Calculated properties

Within DFT (r2SCAN), cubic perovskite lanthanum aluminate (remark: doubtful) is found to have a reciprocal of the direction-averaged inverse hole effective mass of 0.914 m0.
Within DFT (PBE), Li6SiWO8 (space group Pm) (remark: doubtful) is found to have a reciprocal of the direction-averaged inverse hole effective mass of 6.364 m0.
Within DFT (r2SCAN), CoLiOSe (space group R3m) is found to have a reciprocal of the direction-averaged inverse hole effective mass of 3.468 m0.
Within DFT (PBE), SnHf5N8 (space group R-3m) (-2% biaxial strain in the (0001) plane) is found to have a reciprocal of the direction-averaged inverse hole effective mass of 0.631 m0, a strain energy of 13.63 meV atom⁻¹ and a half-trace of the in-plane stress tensor (compression negative) of -8.190 GPa.
Within DFT (PBEsol), delafossite AgTaN2 (space group R-3m) is found to have a reciprocal of the direction-averaged inverse hole effective mass of 0.323 m0.
Within PBEsol+D3(BJ), ClPSi (space group P1) (+1.6% axial strain in the [001] direction) is found to have a reciprocal of the direction-averaged inverse hole effective mass of 0.369 m0.
Within MS2, AlInO6Sc2 (space group R3) (remark: doubtful) is found to have a reciprocal of the direction-averaged inverse hole effective mass of 1.832 m0.
GeSi3O8 (space group C2/m) (+2% uniaxial strain along [001]) was studied in DFT (PBE), where its reciprocal of the direction-averaged inverse hole effective mass equals 1.323 m0.
Bi2GeSb2Te7 (space group P-3m1) was studied in rev-vdW-DF2 (remark: doubtful: the gap is so narrow that the bands may be inverted), where its reciprocal of the direction-averaged inverse hole effective mass equals 0.064 m0.
A sheet of HfSn3Se6S2 was studied in DFT (PBEsol) (remark: doubtful: the gap is so narrow that the bands may be inverted), where its reciprocal of the direction-averaged inverse hole effective mass equals 0.432 m0.
Within DFT (PBEsol), fluorite-type magnesium fluoride is found to have a reciprocal of the direction-averaged inverse hole effective mass of 1.957 m0.
O6Si2Sn (space group C222) was studied in SCAN (remark: doubtful), where its reciprocal of the direction-averaged inverse hole effective mass equals 1.970 m0.
AlGaN2 (space group Cm) was studied in r2SCAN+D3(BJ), where its reciprocal of the direction-averaged inverse hole effective mass equals 0.634 m0.
Within DFT (PBE), Cd2SSe2Zn (space group I-4m2) is found to have a reciprocal of the direction-averaged inverse hole effective mass of 0.206 m0.
Within DFT (PBEsol), Ga2S2Te (space group I4_1md) (under biaxial strain of +2.4% in the (001) plane, other dimensions fixed) (remark: doubtful) is found to have a reciprocal of the direction-averaged inverse hole effective mass of 1.870 m0 and a strain energy of 5.543 meV atom⁻¹.
wurtzite boron phosphide (space group P6_3mc) (+1% biaxial strain parallel to (0001)) was studied in SCAN, where its reciprocal of the direction-averaged inverse hole effective mass equals 0.353 m0, its strain energy equals 3.435 meV atom⁻¹ and its half-trace of the in-plane stress tensor (compression negative) equals 4.761 GPa.
Within DFT (r2SCAN), GeO4Si (space group F-43m) (remark: doubtful) is found to have a reciprocal of the direction-averaged inverse hole effective mass of 1.719 m0.
rutile SnO2 (space group P42/mnm) was studied in DFT (PBE), where its reciprocal of the direction-averaged inverse hole effective mass equals 1.503 m0.
Within DFT (LDA), wurtzite aluminum antimonide (space group P6_3mc) (under biaxial strain of +2.25% in the (0001) plane, other dimensions fixed) is found to have a reciprocal of the direction-averaged inverse hole effective mass of 0.175 m0, a strain energy of 11.70 meV atom⁻¹ and a half-trace of the in-plane stress tensor (compression negative) of 2.814 GPa. In experiments on unstrained AlSb (F-43m), the hole mass is 0.4 m_e (mean value).
MgPbSSe (space group R3m) (-1.6% biaxial strain parallel to (11-20)) was studied in DFT (LDA), where its reciprocal of the direction-averaged inverse hole effective mass equals 0.254 m0, its strain energy equals 4.397 meV atom⁻¹ and its half-trace of the in-plane stress tensor (compression negative) equals -1.997 GPa.
Within DFT (PBEsol), Na2NbO6Ta (space group R3) (remark: doubtful) is found to have a reciprocal of the direction-averaged inverse hole effective mass of 3.364 m0.
MgCd2ZnO4 (space group Pm) (-1.6% biaxial strain in the (100) plane) was studied in PBE+D4, where its reciprocal of the direction-averaged inverse hole effective mass equals 0.381 m0.
SnGe2Si3N8 (space group C2) was studied in PBE+D3(BJ) (remark: doubtful), where its reciprocal of the direction-averaged inverse hole effective mass equals 1.361 m0.
Pb2AlBiO6 (space group Fm-3m) (at 4 GPa) was studied in GLLB-SC (remark: doubtful: the differences between the cells may be largely numerical noise or rounding), where its reciprocal of the direction-averaged inverse hole effective mass equals 0.737 m0.
Within PBE+D3, In4SSe2Te (space group P3m1) (remark: doubtful: the gap is so narrow that the bands may be inverted) is found to have a reciprocal of the direction-averaged inverse hole effective mass of 0.187 m0.
arsenopyrite iron arsenic sulfide (-3% biaxial strain parallel to (100)) was studied in DFT (LDA) (remark: doubtful), where its reciprocal of the direction-averaged inverse hole effective mass equals 1.241 m0 and its strain energy equals 38.89 meV atom⁻¹.
Al2As3Ga2P (space group P-4m2) was studied in DFT (r2SCAN), where its reciprocal of the direction-averaged inverse hole effective mass equals 0.236 m0.
Within r2SCAN+D4, AlB3N4 (space group P3m1) (+2% biaxial strain parallel to (11-20)) is found to have a reciprocal of the direction-averaged inverse hole effective mass of 0.913 m0.
Within SCAN, Li2BaTa2O7 (space group I4/mmm) (+1.5% uniaxial strain along [110], other dimensions held) is found to have a reciprocal of the direction-averaged inverse hole effective mass of 1.475 m0.
Within DFT (PBEsol), cadmium zirconate (space group R3c) (+3% axial strain in the [1-100] direction) is found to have a reciprocal of the direction-averaged inverse hole effective mass of 2.431 m0, a strain energy of 6.514 meV atom⁻¹ and a tension-positive uniaxial stress of 5.500 GPa.
Within r2SCAN+rVV10, CFKO3Zn (space group P-6m2) (remark: doubtful) is found to have a reciprocal of the direction-averaged inverse hole effective mass of 2.408 m0.
2H-CuScO2 (space group P63/mmc) (-2% biaxial strain in the (0001) plane) was studied in DFT (PBE) (remark: doubtful), where its reciprocal of the direction-averaged inverse hole effective mass equals 1.838 m0.